Simulation summary

[LDA] Ga₅InP₅Sb (space group P3m1, no. 156), neutral point defect P_Ga (site 4 of 5), 36-atom simulation cell, with respect to the elemental phases (remark: doubtful): formation energy = 2.4 eV
[MS2] tantalum niobium carbide (Ta₂NbC₃) (space group Immm, no. 71), (010) slab, d_slab = 9.0 Å: work function = 3.5 eV
[r²SCAN] cubic barium chloride(111) slab, d_slab = 8.5 Å: calculated band gap = 6.1 eV
[MACE-MPA-0 (machine-learned potential)] ordered Sn₀.₇₅Si₀.₂₅O₂ (space group P2/m, no. 10): shear modulus (Hill average) = 98.65 GPa, Young's modulus (Hill average) = 253.5 GPa, Poisson's ratio (Hill average) = 0.285, longitudinal speed of sound in a polycrystal = 7.257 km/s, transverse speed of sound in a polycrystal = 3.980 km/s, elastic Debye temperature = 587.3 K